Computed values

At the PBEsol level, Sc3S (space group Cmcm, #63) (-1.5% uniaxial strain along [010]) shows a density of states within about 0.2 eV of the Fermi energy of 0.951 states/eV per atom, a strain energy of 1.410 meV/atom and a tension-positive uniaxial stress of -1.279 GPa.
According to HSE06, CuInSn6 (space group R-3, #148) (-1.2% uniaxial strain along [1-100]) has a density of states within about 0.2 eV of the Fermi energy of 0.500 states/eV per atom, a strain energy of 0.642 meV/atom and a tension-positive uniaxial stress of -0.467 GPa.
According to PBEsol, Mn2Hf3Si4 (space group C2/m, #12) has a density of states within about 0.2 eV of the Fermi energy of 0.542 states/eV per atom.
At the HSE06 level, V4C2SnPb (space group P-6m2, #187) (remark: doubtful: the average over energy may be far from the value at the Fermi level itself, and can even change the other way) shows a density of states within about 0.2 eV of the Fermi energy of 0.352 states/eV per atom.
According to LDA, Rh8Cu (space group I4/mmm, #139) (at 16 GPa) has a density of states within about 0.2 eV of the Fermi energy of 1.560 states/eV per atom.
At the PBEsol level, Cr2B3 (space group Cmcm, #63) (-0.5% uniaxial strain along [010]) shows a density of states within about 0.2 eV of the Fermi energy of 0.637 states/eV per atom, a strain energy of 0.394 meV/atom and a tension-positive uniaxial stress of -2.810 GPa.
According to r²SCAN, Co3NiCu2 (space group P4mm) (-0.5% biaxial strain in the (001) plane) has a density of states within about 0.2 eV of the Fermi energy of 0.653 states/eV per atom, a spin polarisation in the vicinity of the Fermi level of -57.82 %, a maximum spin magnetic moment on a single atom of 1.927 μ_B, a strain energy of 0.459 meV/atom and a mean in-plane stress (negative in compression) of -1.288 GPa.
According to r²SCAN, Cs2TaBr6 (space group Fm-3m, #225) has a density of states within about 0.2 eV of the Fermi energy of 1.165 states/eV per atom, a polycrystalline shear modulus in the Voigt-Reuss-Hill approximation of 6.54 GPa, an E_VRH of 16.59 GPa, an elastic stiffness c11 of 17.95 GPa, an elastic stiffness c12 of 8.90 GPa and an elastic stiffness c44 of 8.37 GPa.